Computed values

Bi₂AlFeO₆ (R3) / DFT-PBEsol (remark: not the ground state) / highest spin magnetic moment among all atomic sites 3.950 μB
ordered In₀.₅Ga₀.₅N (P3m1), substitutional P on the N site (site 5 of 6), substituted fraction x = 1/18 / DFT (LDA) / cell parameter a 3.349 angstrom / c lattice constant 16.58 angstrom / average bond length at the dopant site (4 nearest neighbors) 2.330 angstrom / volumetric strain based on volume per atom 3.270 %
ordered PtGe₀.₃₇₅Si₀.₆₂₅ (Pm), substitutional Sb on the Ge site (next to 2 Ge and 6 Pt), substituted fraction x = 1/6 / DFT-r2SCAN / cell parameter a 5.707 angstrom / unit-cell parameter b 7.339 angstrom / c lattice constant 6.071 angstrom / average bond length at the dopant site (8 nearest neighbors) 2.791 angstrom / volumetric strain based on volume per atom 1.782 %
HgZnSSe(112̄0) slab (P3m1), slab thickness = 10.1 Å / r²SCAN+D4 (remark: doubtful: it includes the strain energy of another functional's geometry) / surface energy 0.3 J m-2
Ga₃PAsSb (P3m1) / PET-OMat-S (machine-learned potential) / lowest zone-centre optic mode frequency (negative when imaginary) 45.04 cm^-1
CuPt-ordered InAs₀.₅Sb₀.₅(112̄0) slab, slab thickness = 4.5 Å / DFT-r2SCAN / VBM depth below vacuum 5.2 eV
BiSbSeTe₂, neutral Bi-on-Se antisite defect in a sheet, 20 atoms per supercell / DFT-r2SCAN / workfunction 5.1 eV
monoclinic HfO2 (P21/c), (010) surface, 5.2 Å film / revPBE (remark: doubtful: it includes the strain energy of another functional's geometry) / surface energy 2.3 J m-2